orthorhombic BaGd2Se4 [Pnma, no. 62]; r2SCAN+rVV10; highest phonon frequency: 214 cm-1; highest longitudinal phonon frequency at gamma: 212 cm-1; mean phonon frequency: 117 cm-1; Debye temperature of the mean phonon frequency: 225 K; widest phonon gap: 0 cm-1; zero point energy: 21.8 meV/atom
monoclinic Ba2Ir3O8 [C2/m, no. 12]; DFT (r2SCAN) (remark: may be too low, without LO-TO splitting); highest phonon frequency: 645 cm-1
trigonal MgZnCoF6 [P-31c, no. 163]; r2SCAN+U; highest phonon frequency: 535 cm-1; highest longitudinal phonon frequency at gamma: 535 cm-1; mean phonon frequency: 283 cm-1; Debye temperature of the mean phonon frequency: 543 K; widest phonon gap: 0 cm-1; zero point energy: 52.6 meV/atom
Ba3B6O11(OH)2 [Pc]; DFT (r2SCAN); highest phonon frequency: 3437 cm-1; highest longitudinal phonon frequency at gamma: 3437 cm-1; mean phonon frequency: 662 cm-1; Debye temperature of the mean phonon frequency: 1269 K; widest phonon gap: 1599 cm-1; zero point energy: 123.0 meV/atom
RbCr3S3 [P63/m]; DFT (r2SCAN); highest phonon frequency: 351 cm-1; mean phonon frequency: 201 cm-1; Debye temperature of the mean phonon frequency: 385 K; widest phonon gap: 19 cm-1; zero point energy: 37.3 meV/atom; isochoric specific heat at 298 K: 0.472 J/(g K)
Ag3SeF8 [C222]; DFT (r2SCAN) (remark: has imaginary modes; may be too low, without LO-TO splitting); highest phonon frequency: 508 cm-1
triclinic LiCdBO3 [P-1, no. 2]; DFT (r2SCAN); highest phonon frequency: 1379 cm-1; highest longitudinal phonon frequency at gamma: 1378 cm-1; mean phonon frequency: 483 cm-1; Debye temperature of the mean phonon frequency: 927 K; widest phonon gap: 249 cm-1; zero point energy: 89.9 meV/atom
orthorhombic perovskite NaSbO3; DFT (r2SCAN); highest phonon frequency: 825 cm-1; highest longitudinal phonon frequency at gamma: 825 cm-1; mean phonon frequency: 356 cm-1; Debye temperature of the mean phonon frequency: 683 K; widest phonon gap: 85 cm-1; zero point energy: 66.2 meV/atom
orthorhombic MoO2F2 [Cmcm, no. 63]; r2SCAN+rVV10; highest phonon frequency: 1050 cm-1; highest longitudinal phonon frequency at gamma: 1018 cm-1; mean phonon frequency: 382 cm-1; Debye temperature of the mean phonon frequency: 734 K; widest phonon gap: 224 cm-1; zero point energy: 71.1 meV/atom
tetragonal Sr2Mn3Sb2O2 [I4/mmm, no. 139]; DFT (r2SCAN) (remark: may be too low, without LO-TO splitting); highest phonon frequency: 429 cm-1
Nd3CuGeS7 [P63]; DFT (r2SCAN); highest phonon frequency: 437 cm-1; highest longitudinal phonon frequency at gamma: 437 cm-1; mean phonon frequency: 200 cm-1; Debye temperature of the mean phonon frequency: 384 K; widest phonon gap: 52 cm-1; zero point energy: 37.2 meV/atom
YScF6 [Fm-3m]; DFT (r2SCAN); highest phonon frequency: 631 cm-1; highest longitudinal phonon frequency at gamma: 626 cm-1; mean phonon frequency: 253 cm-1; Debye temperature of the mean phonon frequency: 485 K; widest phonon gap: 86 cm-1; zero point energy: 47.0 meV/atom
tetragonal MgGa2SnAs4 [I-42m, no. 121]; r2SCAN+rVV10; highest phonon frequency: 339 cm-1; highest longitudinal phonon frequency at gamma: 339 cm-1; mean phonon frequency: 178 cm-1; Debye temperature of the mean phonon frequency: 341 K; widest phonon gap: 42 cm-1; zero point energy: 33.1 meV/atom
rhombohedral SrHfO3 [R-3, no. 148]; DFT (r2SCAN); highest phonon frequency: 679 cm-1; highest longitudinal phonon frequency at gamma: 679 cm-1; mean phonon frequency: 313 cm-1; Debye temperature of the mean phonon frequency: 600 K; widest phonon gap: 28 cm-1; zero point energy: 58.2 meV/atom [measured: SrHfO3 (orthorhombic perovskite, Pnma): Debye temperature 490 K (ceramic, from elastic constants, 91% dense, ultrasonic pulse-echo)]
Ba4Sb6O19 [I23]; DFT (r2SCAN); highest phonon frequency: 772 cm-1; mean phonon frequency: 358 cm-1; Debye temperature of the mean phonon frequency: 687 K; widest phonon gap: 40 cm-1; zero point energy: 66.6 meV/atom; isochoric specific heat at 298 K: 0.348 J/(g K)
LaAu2F8 [I422]; DFT (r2SCAN) (remark: has imaginary modes; may be too low, without LO-TO splitting); highest phonon frequency: 563 cm-1
ScTi2O5 [Cc]; r2SCAN+U; highest phonon frequency: 816 cm-1; highest longitudinal phonon frequency at gamma: 816 cm-1; mean phonon frequency: 377 cm-1; Debye temperature of the mean phonon frequency: 723 K; widest phonon gap: 0 cm-1; zero point energy: 70.1 meV/atom
trigonal PdAs2O6 [P-31m, no. 162]; DFT (r2SCAN); highest phonon frequency: 764 cm-1; mean phonon frequency: 432 cm-1; Debye temperature of the mean phonon frequency: 828 K; widest phonon gap: 24 cm-1; zero point energy: 80.3 meV/atom; isochoric specific heat at 298 K: 0.440 J/(g K)
double perovskite Ca2FeSbO6; r2SCAN+U; highest phonon frequency: 739 cm-1; mean phonon frequency: 345 cm-1; Debye temperature of the mean phonon frequency: 661 K; widest phonon gap: 68 cm-1; zero point energy: 64.1 meV/atom; isochoric specific heat at 298 K: 0.551 J/(g K)
fluorite-type CoSi2 [Fm-3m, no. 225]; DFT (r2SCAN); highest phonon frequency: 397 cm-1; mean phonon frequency: 293 cm-1; Debye temperature of the mean phonon frequency: 562 K; widest phonon gap: 0 cm-1; zero point energy: 54.4 meV/atom; isochoric specific heat at 298 K: 0.547 J/(g K) [measured: Debye temperature 520 K (calorimetric, low-temperature specific heat)]
SrNiC2 [Amm2]; DFT (r2SCAN) (remark: may be too low, without LO-TO splitting); highest phonon frequency: 1519 cm-1
monoclinic BaAg2GeSe2S2 [C2, no. 5]; r2SCAN+rVV10; highest phonon frequency: 397 cm-1; highest longitudinal phonon frequency at gamma: 397 cm-1; mean phonon frequency: 146 cm-1; Debye temperature of the mean phonon frequency: 281 K; widest phonon gap: 74 cm-1; zero point energy: 27.2 meV/atom
tetragonal Bi2CuO4 [P4/ncc, no. 130]; DFT (r2SCAN); highest phonon frequency: 587 cm-1; mean phonon frequency: 284 cm-1; Debye temperature of the mean phonon frequency: 545 K; widest phonon gap: 0 cm-1; zero point energy: 52.9 meV/atom; isochoric specific heat at 298 K: 0.265 J/(g K)
Sr2NdSbO6 [P21/c]; DFT (r2SCAN); highest phonon frequency: 718 cm-1; mean phonon frequency: 301 cm-1; Debye temperature of the mean phonon frequency: 577 K; widest phonon gap: 58 cm-1; zero point energy: 55.9 meV/atom; isochoric specific heat at 298 K: 0.379 J/(g K)
Ag2PdIrF8 [P-1]; DFT (r2SCAN); highest phonon frequency: 598 cm-1; highest longitudinal phonon frequency at gamma: 588 cm-1; mean phonon frequency: 245 cm-1; Debye temperature of the mean phonon frequency: 470 K; widest phonon gap: 37 cm-1; zero point energy: 45.5 meV/atom
tetragonal RuGa3 [P42/mnm, no. 136]; DFT (r2SCAN); highest phonon frequency: 345 cm-1; highest longitudinal phonon frequency at gamma: 345 cm-1; mean phonon frequency: 170 cm-1; Debye temperature of the mean phonon frequency: 326 K; widest phonon gap: 0 cm-1; zero point energy: 31.6 meV/atom
cubic NbRh3 [Pm-3m, no. 221]; DFT (r2SCAN); highest phonon frequency: 257 cm-1; mean phonon frequency: 172 cm-1; Debye temperature of the mean phonon frequency: 330 K; widest phonon gap: 0 cm-1; zero point energy: 32.0 meV/atom; isochoric specific heat at 298 K: 0.234 J/(g K)
orthorhombic ErCoC2 [Amm2, no. 38]; DFT (r2SCAN); highest phonon frequency: 1332 cm-1; mean phonon frequency: 406 cm-1; Debye temperature of the mean phonon frequency: 778 K; widest phonon gap: 650 cm-1; zero point energy: 75.4 meV/atom; isochoric specific heat at 298 K: 0.292 J/(g K)
orthorhombic Ba4GaSbO8 [Cmmm, no. 65]; DFT (r2SCAN); highest phonon frequency: 680 cm-1; mean phonon frequency: 273 cm-1; Debye temperature of the mean phonon frequency: 524 K; widest phonon gap: 0 cm-1; zero point energy: 50.8 meV/atom; isochoric specific heat at 298 K: 0.338 J/(g K)
orthorhombic CaZr2TeO8 [Cmmm, no. 65]; DFT (r2SCAN); highest phonon frequency: 812 cm-1; highest longitudinal phonon frequency at gamma: 812 cm-1; mean phonon frequency: 372 cm-1; Debye temperature of the mean phonon frequency: 714 K; widest phonon gap: 0 cm-1; zero point energy: 69.2 meV/atom
tetragonal SrPd2Ge2 [I4/mmm, no. 139]; DFT (r2SCAN); highest phonon frequency: 197 cm-1; mean phonon frequency: 125 cm-1; Debye temperature of the mean phonon frequency: 240 K; widest phonon gap: 20 cm-1; zero point energy: 23.3 meV/atom; isochoric specific heat at 298 K: 0.270 J/(g K)
Nb2AlC MAX phase; DFT (r2SCAN); highest phonon frequency: 642 cm-1; mean phonon frequency: 318 cm-1; Debye temperature of the mean phonon frequency: 610 K; widest phonon gap: 236 cm-1; zero point energy: 59.1 meV/atom; isochoric specific heat at 298 K: 0.358 J/(g K) [measured: Debye temperature 540 K (211 MAX phase, calorimetric)]